Simulation summary

With r²SCAN+U shifted to the HSE06 gap, we obtain for Mg2Cr3O8 [No. 186] a refractive index at 589 nm (across c) of 3.01 and a refractive index at 589 nm (along c) of 2.31.
With r²SCAN shifted to the HSE06 gap, we obtain for Nd2Mo4O15 [P-1] a refractive index at 589 nm (at 59° from b) of 2.04, a refractive index at 589 nm (at 27° from c) of 2.08 and a refractive index at 589 nm (at 27° from a) of 2.10.
With r²SCAN shifted to the HSE06 gap, we obtain for KNaAl2H8 [R-3m] a refractive index at 589 nm (across c) of 1.67 and a refractive index at 589 nm (along c) of 1.65.
Calculations on Li8ZrO6 [R-3] with r²SCAN shifted to the HSE06 gap yield a refractive index at 589 nm (across c) of 1.77 and a refractive index at 589 nm (along c) of 1.80.
With r²SCAN shifted to the HSE06 gap, we obtain for PIO4 [No. 15] a refractive index at 589 nm (along b) of 1.70, a refractive index at 589 nm (at 43° from c) of 2.12 and a refractive index at 589 nm (at 41° from a) of 2.18.
With r²SCAN shifted to the HSE06 gap, we obtain for RbGaP4O12 [C2/m] a refractive index at 589 nm (at 38° from a) of 1.53, a refractive index at 589 nm (along b) of 1.54 and a refractive index at 589 nm (at 26° from c) of 1.55.
Calculations on Rb6AsP [P-6m2] with r²SCAN+rVV10 shifted to the HSE06 gap yield a refractive index at 589 nm (across c) of 1.74 and a refractive index at 589 nm (along c) of 2.89.
With r²SCAN+rVV10 shifted to the HSE06 gap, we obtain for Ho2SiI2 [R-3m] a refractive index at 589 nm (across c) of 1.84 and a refractive index at 589 nm (along c) of 3.29.
Calculations on RbZnInO3 [No. 11] with r²SCAN shifted to the HSE06 gap yield a refractive index at 589 nm (at 22° from a) of 1.82, a refractive index at 589 nm (at 41° from c) of 1.91 and a refractive index at 589 nm (along b) of 1.93.
With r²SCAN+U shifted to the HSE06 gap, we obtain for AcNiOsO6 [No. 149] a refractive index at 589 nm (across c) of 2.74 and a refractive index at 589 nm (along c) of 2.95.
Calculations on 6-MnP4 [P-1] with r²SCAN shifted to the HSE06 gap yield a refractive index at 589 nm (at 23° from a) of 4.13, a refractive index at 589 nm (at 45° from b) of 4.27 and a refractive index at 589 nm (at 20° from c) of 4.50.
Calculations on AgNb(AsO4)2 [No. 164] with r²SCAN shifted to the HSE06 gap yield a refractive index at 589 nm (across c) of 1.96 and a refractive index at 589 nm (along c) of 2.04.
With r²SCAN shifted to the HSE06 gap, we obtain for CsK2AuO2 [No. 62] a refractive index at 589 nm (along a) of 1.97, a refractive index at 589 nm (along b) of 1.86 and a refractive index at 589 nm (along c) of 2.01.
With r²SCAN+rVV10 shifted to the HSE06 gap, we obtain for ZnC4N2H4I2 [No. 11] a refractive index at 589 nm (along b) of 1.85, a refractive index at 589 nm (at 25° from a) of 1.90 and a refractive index at 589 nm (at 45° from c) of 2.20.
Calculations on Li2Ba3Cd2As4 [No. 164] with r²SCAN+rVV10 shifted to the HSE06 gap yield a refractive index at 589 nm (across c) of 3.79 and a refractive index at 589 nm (along c) of 3.70.
With r²SCAN shifted to the HSE06 gap, we obtain for La3NiFeS7 [No. 173] a refractive index at 589 nm (across c) of 2.86 and a refractive index at 589 nm (along c) of 2.90.